At the BEEF-vdW level, ordered In₀.₂Ga₀.₈As(010) surface [Cm, #8] (film thickness 6.1 Å) shows a calculated bandgap of 0.44 eV. In experiments on In0.2Ga0.8As (alloy, F-43m), the band gap is 1.13 eV (film, 300 K, direct; epitaxial single crystal on (100) GaAs, n = 1e17-1e18 cm-3, electroreflectance).

At the r2SCAN level, a neutral P-on-Al antisite (next to 4 P) in InAl3P2As2 [P3m1] (32-atom cell) shows an average outward displacement of the defect's nearest neighbors of 0.017 angstrom and a maximum host-atom displacement Δr_max of 0.140 angstrom.

According to HSE06, an In_Ga center (next to 6 Ga, 6 Pd and 1 Pt) in PtPd₃Ga₄ intermetallic [R3, #146] (1 out of 16) has a near-Fermi-level density of states (DOS, window half-width ≈ 0.4 eV) of 0.218 states/eV per atom.

At the HSE06 level, a (100) slab of MgAuZn₂ intermetallic [I4̄m2, #119] (film thickness 8.1 Å) (remark: doubtful) shows a vacuum work function of 4.01 eV.

At the r2SCAN+D3(BJ) level, a sheet of HfSeH2 [R-3m] (3 layers) shows an ionization energy of 5.76 eV.

At the r2SCAN level, a (112̄0) slab of lead cadmium tin selenide Pb₂CdSnSe₄ [R3m, #160] (film thickness 8.4 Å) shows a surface energy of 0.22 J m⁻².

According to PBEsol, the (001) surface of Au3In [Pmmn] (20.5 Å film) has a vacuum work function of 4.63 eV.

According to r2SCAN+rVV10, a Pd_Pt center (10-fold site) in YScPt₂ intermetallic [P2₁/m, #11] (1 out of 16) has a near-Fermi-level density of states (DOS, window half-width ≈ 0.4 eV) of 0.503 states/eV per atom.

At the HSEsol level, a V_Br[0] center (next to 1 Ca and 2 Pb) in a sheet of calcium lead bromide Ca₂PbBr₆ (27-atom simulation cell) (remark: doubtful) shows an E_vac − E_CBM of 4.26 eV.

According to HLE17, a Te_Se center (site 1 of 2) in a sheet of ordered GeS₀.₂₅Se₀.₇₅ (16.7% Te doping) has an E_vac − E_CBM of 4.13 eV.

According to HSE06, a (110) slab of V₃W₅ intermetallic [P4/mmm, #123] (film thickness 6.5 Å) has a vacuum work function of 5.00 eV.

At the MS0 level, a (100) slab of niobium selenide Nb₂Se [C2/m, #12] (film thickness 6.9 Å) (remark: doubtful: it includes the strain energy of another functional's geometry) shows a surface energy of 1.00 J m⁻².

According to PBEsol, a Fe_Sn center in hexagonal Ni₃Sn (1 out of 6) has a near-Fermi-level density of states (DOS, window half-width ≈ 0.4 eV) of 0.925 states/eV per atom, a spin polarization near the Fermi level of -13.03 %, a total spin moment ms of the cell of 4.785 Bohr magnetons and a maximum local spin moment of 3.031 Bohr magnetons.

At the r2SCAN+D3(BJ) level, an In_Sn center in strontium bismuth tin oxide SrBi₂SnO₆ [R3, #146] (1 out of 4) shows a calculated maximum bandgap in the neighbourhood of the Fermi energy of 3.050 eV and a calculated electronic gap between occupied and empty levels of 0.000 eV.

At the PET-MAD-S 1.6 (machine-learned potential) level, a (110) slab of lead hafnium oxide PbHfO₃ [C2/m, #12] (film thickness 3.7 Å) shows a surface energy of 0.53 J m⁻².

According to PBEsol, the iridium aluminum oxide IrAlO₄ [Cmmm, #65] has a formation energy per atom of -1.73 eV/atom.

At the r2SCAN level, a V_Ti[0] center (site 3 of 3) in sodium titanium selenide NaTi₅Se₈ [C2/m, #12] (28-atom simulation cell) shows a near-Fermi-level density of states (DOS, window half-width ≈ 0.4 eV) of 0.579 states/eV per atom.

According to r2SCAN, a Pb_Ga center in niobium gallium carbide Nb₂GaC [R3̄m, #166] (1 out of 7) has a near-Fermi-level density of states (DOS, window half-width ≈ 0.4 eV) of 0.480 states/eV per atom.

At the CAM-B3LYP level, a N_O center (site 2 of 3) in Y₄S₃O₄ [Amm2, #38] (1 out of 12) shows a calculated electronic gap between occupied and empty levels of 3.049 eV, a total spin moment ms of the cell of 1 Bohr magnetons and a maximum local spin moment of 0.753 Bohr magnetons.

At the HSE03 level, a (001) slab of yttrium silver selenide YAgSe₂ [P2₁2₁2₁, #19] (film thickness 20.4 Å) shows a calculated bandgap of 1.96 eV.

At the PET-OMat-S (machine-learned potential) level, CrRh₂ intermetallic [I4₁/amd, #141] shows a polycrystalline shear modulus in the Voigt-Reuss-Hill approximation of 125.5 GPa, an E_VRH of 311.1 GPa, an elastic stiffness constant C11 of 315.0 GPa, an elastic stiffness constant C12 of 157.0 GPa, an elastic stiffness constant C13 of 137.0 GPa and an elastic stiffness constant C33 of 301.1 GPa.

At the HSE06 level, a Cl_I center in cesium gold iodide Cs₃Au₂I [P4/mmm, #123] (1 out of 4) shows a calculated maximum bandgap in the neighbourhood of the Fermi energy of 1.982 eV and a calculated electronic gap between occupied and empty levels of 1.982 eV.

According to PET-OMat-S (machine-learned potential), Co4Pd3 [Immm] has a B0 of 168 GPa.

According to PBEsol, ordered Sn₀.₅Ge₀.₁₂₅Si₀.₃₇₅ [P1, #1] has a near-Fermi-level density of states (DOS, window half-width ≈ 0.4 eV) of 0.106 states/eV per atom.

According to WC, a Seᵢ[0] center in silver tin selenide Ag₂SnSe₃ [Cm, #8] (36-atom simulation cell) has a calculated electronic gap between occupied and empty levels of 0.028 eV.

At the optB88-vdW level, Ag₄Zn₃ intermetallic [I4/mmm, #139] (remark: doubtful) shows a near-Fermi-level density of states (DOS, window half-width ≈ 0.4 eV) of 0.282 states/eV per atom.

At the PBEsol level, a P_Se center in ordered Cd₀.₂Zn₀.₈S₀.₈Se₀.₂ [I4̄m2, #119] (1 out of 5) (remark: doubtful) shows a substitution energy of 2.02 eV.

At the PBEsol level, a Mn_Cu center in CuAl₅ intermetallic [P3̄m1, #164] (1 out of 4) shows a substitution energy of 0.10 eV.

At the r2SCAN+rVV10 level, Ag₂CdSiS₂Se₂ [Fmm2, #42] shows a calculated minimum direct energy gap of 1.116 eV.

According to r2SCAN, an isolated sheet of manganese chromium oxide MnCr₂O₈ has a maximum local spin moment of 2.520 Bohr magnetons.

According to EV93, MgSbSe₂I(010) surface [C2/m, #12] (film thickness 8.1 Å) has an ionization energy of 5.36 eV.

At the HSE06 level, V4Ru4Ir5 [I4/m] shows a calculated bandgap of 0.00 eV.